FeNiB2 (P21/m) (+1.6% uniaxial strain along [001]) was studied in DFT (PBEsol), where its atomic volume equals 7.7 Å3/atom.
GaZnFe$_{6}$ (P2/m) was studied in MACE-MPA-0 (machine-learned potential), where its atomic volume equals 12.4 Å3/atom.
Within PET-MAD-S 1.6 (machine-learned potential), Cd4SSe2Te (Cm) (-3% uniaxial strain along [010]) is found to have an atomic volume of 29.1 Å3/atom.
Within r2SCAN+rVV10, Ga$_{5}$SbSe$_{2}$Te$_{7}$ (P3m1) is found to have an atomic volume of 26.7 Å3/atom.